DFT results

- rhombohedral Ga₂InO₆Sc (R3), -3% biaxial strain in the (0001) plane: r2SCAN mean atomic volume 10.5 Å³/atom
- HScO2 (Pnma), on the lattice of HFeO2: LDA calculated band gap 4.59 eV
- orthorhombic O₈Ta₃W (Pmmm): PBE mean atomic volume 11.9 Å³/atom
- LaCu2 (P6/mmm), at 1.5 GPa: PBEsol volumetric change -2.211 %
- tetragonal O₆Pb₂SnTi (P4/mmm): r2SCAN calculated band gap 2.17 eV
- ordered MoSe₀.₅Te₁.₅, two-dimensional (2D) nanosheet, +1% uniaxial strain in its plane, at right angles to a shortest lattice vector: HSE06 (remark: doubtful) ionization energy 5.17 eV
- NbS₄V, two-dimensional (2D) nanosheet, +2% uniaxial strain along a shortest lattice vector, other dimensions held: MACE-MPA-0 (machine-learned potential) elastic strain energy 3.947 meV atom⁻¹, 2D uniaxial stress σ (positive in tension) 2.012 N/m
- AlIn2N3 (Cmcm): LDA (remark: doubtful) hole effective mass (harmonic mean over directions) 0.193 m_0
- GeSiC2 (P3m1): WC calculated direct band gap 3.002 eV
- HfSiC2 (R3m): PBE (remark: doubtful: it includes the strain energy of another functional's geometry) E_f -0.12 eV per atom
- hexagonal AgAu₂Sn (P-6m2): r2SCAN+rVV10 electronic DOS in a window of about ±0.2 eV centered on the Fermi energy 0.489 states/eV per atom, ⟨vF⟩ 7.994 10⁵ m/s
- orthorhombic AgPt₂Zn (Pmmm), +2% biaxial strain in the (100) plane: optB88-vdW mean atomic volume 16.1 Å³/atom
- rhombohedral C₂SbTa (R3m): PBE+D3(BJ) wavenumber of the lowest-lying optical phonon at the Brillouin zone centre (negative if imaginary) 70.48 cm^-1, ε∞ (isotropic average) 11.63, directionally averaged long-wavelength refractive index 3.411
- orthorhombic AlAs₃Ga₂InSb (Pmm2), -1.5% biaxial strain in the (010) plane: GFN1-xTB (tight binding) elastic strain energy 3.776 meV atom⁻¹, average of the two in-plane principal stresses (tension taken as positive) -1.640 GPa
- MgTi11Si8 (P4/m), +1.6% biaxial strain in the (001) plane, other dimensions held: PBE electronic DOS in a window of about ±0.4 eV centered on the Fermi energy 0.767 states/eV per atom, elastic strain energy 6.796 meV atom⁻¹, average of the two in-plane principal stresses (tension taken as positive) 5.070 GPa
- orthorhombic AgO₃TeTl (Iba2), +1.12% shear strain between [100] and [010]: PBE hole effective mass (harmonic mean over directions) 3.582 m_0